DFT results

Crystal	Symmetry	System	Functional	Remark	Result
orthorhombic NbAg3Se2S2	Cmm2, no. 35	Ag vacancy, Wyckoff 4c, x = 0.25, y = 0.25, z = 0.5, in the chemical potential limit that most favors the defect	r²SCAN+rVV10 with HSE06 band edges	further charges may be stable	defect formation energy at the valence band maximum (q = -1) 1.35 eV
CuPt-ordered Ga2AsP	-	As vacancy, at the allowed chemical potentials that minimize its formation energy	r²SCAN with HSE06 band edges	further charges may be stable	defect formation energy at the valence band maximum (q = -3) 6.50 eV